First-principles data

With r²SCAN+D3(BJ), we obtain for phosphorus substituting for selenium (next to 3 Mo) in Mo1 Nb1 S3 Se1 in Cm, monoclinic (1 in every 6 substituted) (remark: doubtful: two programs disagree under rVV10) a net magnetic moment of the simulation cell (spin only) of 1.68 μ_B. Calculations on Cu8 O15 P1 Sc8 in P3m1, trigonal with GGA-PBEsol yield a max. atomic spin moment m<sub>s</sub> of 0.208 μ_B. With SCAN+rVV10, we obtain for the (1 0 0) facet of beta-MoGe<sub>2</sub> in I4/mmm, tetragonal (d<sub>slab</sub> = 9.9 Å) a DOS near E<sub>F</sub> (about ±0.2 eV) of 0.567 states/eV per atom. With PET-OMAD-S (machine-learned potential), we obtain for the (0 0 1) facet of rock-salt YSe (d<sub>slab</sub> = 5.7 Å) a surface energy per unit area of 0.5 J m-2. With GGA-PBEsol, we obtain for the (11-20) facet of Ca1 S2 Y1 in P6<sub>3</sub>/mmc, hexagonal (d<sub>slab</sub> = 9.7 Å) a surface energy per unit area of 1.1 J m-2. Calculations on a neutral tantalum vacancy defect in ordered TaW<sub>4.5</sub>Mo<sub>0.5</sub> in I4/mmm, tetragonal (24-atom supercell, referenced to the pure elements) with HSE06 (remark: doubtful: it includes the strain energy of another functional's geometry) yield a formation energy E<sub>f</sub> of 5.2 eV. With r²SCAN, we obtain for a neutral silver vacancy defect in Ag1 Cu6 Ir1 in P4/mmm, tetragonal (32 atoms per supercell) an average displacement of first-nearest-neighbor atoms away from the defect site of -0.074 Å and a largest atomic shift in the host crystal of 0.107 Å. Calculations on the (0 0 1) facet of Ge1 Hf1 Pt1 in Pnma, orthorhombic (d<sub>slab</sub> = 19.1 Å) with HSE06 (remark: doubtful: it includes the strain energy of another functional's geometry) yield a surface energy per unit area of 2.3 J m-2.